DFT results

Formula, Symmetry, Functional, Remark, Computed excess of the optical onset over the energy gap [eV], Photon energy hν at the 10 per micron onset of direct absorption [eV], α at 589 nm (direct transitions only) [per μm], Theoretical maximum power conversion efficiency of a 0.5 μm thick solar cell from direct absorption [%]
RbAu(N3)4, "C2/c, No. 15", r2SCAN shifted to the HSE06 gap, -, 0.09, 3.22, 0.00, 7.6
K2PaNpN4, "P2/m, No. 10", r2SCAN shifted to the HSE06 gap, -, 0.39, 2.48, 0.00, 10.7
CdI2-type cobalt(IV) oxide, -, r2SCAN+U+rVV10 shifted to the HSE06 gap, -, 0.59, 2.82, 0.00, 6.4
MgAl2Te4, "R-3m, No. 166", r2SCAN+rVV10 shifted to the HSE06 gap, -, 0.39, 3.15, 1.0, 16.0
Cs2SrYbSb2, "P-4m2, No. 115", r2SCAN+rVV10 shifted to the HSE06 gap, -, 0.22, 2.69, 0.85, 18.3
GeAt2, R-3m, r2SCAN+rVV10 shifted to the HSE06 gap, -, 0.31, 2.52, 1.1, 20.0
ScMnAsO, "P4/nmm, No. 129", r2SCAN shifted to the HSE06 gap, -, 0.60, 2.08, 11, 16.1
Ba2ZnHfS5, Cmc21, r2SCAN+rVV10 shifted to the HSE06 gap, -, 0.49, 3.72, 0.31, 10.8
SrAl2Te4, "I422, No. 97", r2SCAN+rVV10 shifted to the HSE06 gap, -, 0.95, 3.33, 0.00, 3.2
HfTiNi2Sn2, "Pm, No. 6", r2SCAN shifted to the HSE06 gap, -, 0.80, 1.45, 53, 9.0
AgCrGeSe3, Cmcm, r2SCAN shifted to the HSE06 gap, -, 0.31, 1.87, 21, 23.1
CaIn2Te4, I422, r2SCAN+rVV10 shifted to the HSE06 gap, -, 0.79, 2.47, 0.76, 12.5
BiCu2InSe4, "I-42m, No. 121", r2SCAN+rVV10 shifted to the HSE06 gap, -, 0.37, 1.90, 16, 21.2
K2HoYSe4, "P2/m, No. 10", r2SCAN+rVV10 shifted to the HSE06 gap, 4f levels left out, 0.82, 3.64, 0.00, 0.8
BaCr(AsO4)2, "C2/m, No. 12", r2SCAN+U shifted to the HSE06 gap, -, 0.36, 2.97, 0.00, 10.1
Li3Sr2USe6, "C2/m, No. 12", r2SCAN+rVV10 shifted to the HSE06 gap, -, 0.23, 2.65, 0.00, 13.8